Compound, Case, Theory, Remark, Result
Cu(111) (clean surface), "surface Cu atom (bonded to 9 Cu, and to Co of the adsorbate; level with the adsorbate-free surface's top heavy atom; one of 3 alike) beside the adsorbed product of the step Co(C5H5)(CO)* → Co(C5H5)* + CO* (earlier: CoCp(CO)2 dissociates at its bond to CO), adsorbed at a surface density of 1.14 × 10¹⁴ per cm²", r2SCAN ΔSCF on r2SCAN+rVV10 geometries, "its lab check passed, but had no case like this; may be in another magnetic state; the product may have lower forms", Cu 2p3/2 core-level binding energy relative to E_F (calibrated against one experimental peak) 932.61 eV; ΔBE(Cu 2p3/2) vs. the substrate peak -0.19 eV; initial-state contribution to the Cu 2p3/2 core-level shift relative to the substrate peak -0.06 eV; final-state contribution to the Cu 2p3/2 core-level shift relative to the substrate peak -0.13 eV
Cu2O(111) (clean surface), "surface Cu atom (bonded to H and O, and to C of the adsorbate; 0.6 Å below the adsorbate-free surface's top heavy atom) beside reacted AlEt3 (split into C4H10Al (on Cu and O) and C2H5O (with O from the slab, with no bond to the surface)), adsorbed at a surface density of 0.81 × 10¹⁴ per cm²", r2SCAN ΔSCF on r2SCAN+rVV10 geometries, "its lab check passed, but had no case like this; another termination may be more stable; the surface is metastable, as it has a lower form; its calibration, in a metal, may not carry over; other products may be lower; less sure for a transition metal in a compound", "Cu 2p3/2 core-level binding energy (CLBE, from the surface's pre-adsorption vacuum level, aligned to one measured peak) 938.01 eV"